* Mg1 Mo3 S4 in P-1, triclinic, chlorine on the sulfur site (ClS), 2i, frac. coords. 0.21 0.67 0.2, growth conditions minimizing the defect's E_form: r2SCAN with HSE06 band edges defect formation energy ΔHD,q (q = +1, EF = EV) 0.57 eV
* delafossite YCuO2 in R-3m, rhombohedral, dysprosium on the yttrium site (DyY): r2SCAN with HSE06 band edges 300 K emission peak width (FWHM) for capture of a VBM hole by the -2 charge state 0.54 eV
* PtO in P42/mmc, (101) surface, ending in O over 2 Pt: DFT (r2SCAN) surface energy 1.15 J/m2
* GaAl3N4 in Pmn21, Ga vacancy: r2SCAN with HSE06 band edges full width at half maximum of the emission band at 300 K for electron capture at charge -2 0.57 eV
* C14H11LiO4 in P-1, Cl on O's site, site 2i at 0.34 0.28 0.1: DD-RSH-CAM (+/0) CTL above the VBM 3.61 eV, donor ionization energy (+/0) 2.53 eV, acceptor ionization energy (0/−) 5.70 eV, (0/−) CTL below the CBM 0.44 eV
* delafossite KCeS2, (10-14) surface plane, outermost layer S, subsurface KCe, from the bulk band edges: r2SCAN+rVV10 electron affinity (EA) 2.28 eV
* Mg1 Ru2 Sc3 in P4/mmm, tetragonal, scandium vacancy (V_{Sc}) diffusion, path: the easiest: r2SCAN on a learned potential's paths barrier height for migration 0.80 eV
* Al2 Ga1 P3 in Cc, monoclinic, (010) surface plane, outermost layer GaAlP2, subsurface Al2P2: DFT (r2SCAN) surface energy 0.97 J/m2
* B1 Na2 O3 Rb1 in Pmmn, orthorhombic, oxygen vacancy (VO), 4f site at (0.54, 0.25, 0.66): r2SCAN with HSE06 band edges (remark: further charges may be stable) ZPL position for hole capture by a center of charge 0 2.73 eV, reorganisation energy λ for hole capture by a centre of charge 0 1.29 eV, average phonon energy ⟨ħω⟩ for hole trapping at a defect of charge 0 82 meV, lower bound on the electron–phonon coupling strength (Huang–Rhys S) for hole capture at defect charge 0 15.7, classical barrier height Eb for nonradiative h⁺ capture at q = 0 0.40 eV, emission maximum assuming radiative hole capture by a center of charge 0 1.44 eV
* F4 Sn1 in Ccce, orthorhombic: r2SCAN+rVV10 single-layer electron affinity 5.96 eV, single-layer thickness (outermost atoms, center to center) 2.20 Å, interlayer spacing in the crystal 4.89 Å, shortest interlayer contact 2.77 Å
* Co1 Ni3 Si4 in P2_1/m, monoclinic, isolated P impurity: DFT (r2SCAN) (remark: it replaces Si) solution enthalpy at the solid solubility limit -0.02 eV, solute misfit volume -0.6 Å³ per solute atom
* FeVO4·H2O in P-1, triclinic, (1-10) surface plane, outermost layer H (out of H2O), subsurface OH (out of H2O) and O: r2SCAN+U position of filled surface states above the valence band edge 0.29 eV, azimuthally averaged tensile surface stress 0.8 N/m
* Ag4 Cd1 S7 Si2 in Cc, monoclinic, aluminum on the silicon site (AlSi), site at 0.35 0.33 0.79, multiplicity 4, Wyckoff letter a: r2SCAN with HSE06 band edges acceptor ionization energy (0/−) 0.18 eV, (0/−) CTL below the CBM 2.20 eV
* Al1 In2 N3 in Cmc2_1, orthorhombic, magnesium on the indium site (MgIn): r2SCAN with HSE06 band edges (remark: further charges may be stable) number of unpaired electrons in the 0 charge state 1, number of unpaired electrons in the -1 charge state 0.00
* As1 Ca1 Ni1 in P-6m2, hexagonal, (10-11) surface plane, outermost layer Ni, subsurface Ca and, on the other side, outermost layer As, subsurface Ca: DFT (r2SCAN) average surface energy 1.01 J/m2, mean tensile surface stress averaged over in-plane directions 0.5 N/m
* wurtzite AlN in P63mc, Ti on Al's site next to interstitial H: hybrid DFT (HSE06) metastable (2+/+) CTL above the VBM 2.62 eV, metastable (2+/+) CTL below the CBM 2.98 eV, metastable (+/0) CTL above the VBM 1.94 eV, metastable donor ionization energy (+/0) 3.66 eV